4H-SiC in P63mc, Cr on Si's site, 4H polytype, charge 0, spin 1, on the quasi-cubic site of Si, about C3v symmetry / PBEsol on HSE06 geometries / net spin on all the C atoms -0.10 electrons / net spin on all the Cr atoms 1.95 electrons / net spin on all the Si atoms 0.15 electrons